Simulation summary

## orthorhombic Ag$_5$MgBa$_{12}$ (Immm)
DFT-r2SCAN results
nearest neighbours (Ag–Ag): 2.87 Å
nearest neighbours (Ba–Ag): 3.40 Å
nearest neighbours (Ba–Mg): 3.94 Å

## rhombohedral CmH$_2$At (R$\bar{3}$m)
r2SCAN+rVV10 results
sizes of spin moments (with spin-orbit coupling, Cm): 6.14 μB